Computed values

HfZr$_{2}$N$_{3}$ (space group I4/mmm, no. 139), (110) facet, 6.9 Å film
functional: PET-OMAD-S (machine-learned potential)
specific surface energy: 1.42 J m-2

Ti3CN2 (space group P-3m1), (10-10) surface, 10.4 Å film
functional: DFT (PBE)
remark: doubtful: it includes the strain energy of another functional's geometry
specific surface energy: 3.03 J m-2

TaNbC (space group P3m1, no. 156), (11$\bar{2}$0) facet, 6.3 Å film
functional: DFT (PBE)
specific surface energy: 3.32 J m-2

MoIr (space group P$\bar{6}$m2, no. 187), (11$\bar{2}$0) facet, 5.5 Å film
functional: DFT (PBEsol)
specific surface energy: 3.35 J m-2